Simulation summary

- MnNi intermetallic in P4/mmm: vdW-DF2 (remark: in its own antiferromagnetic order) magnetic moment 0.00 μB per atom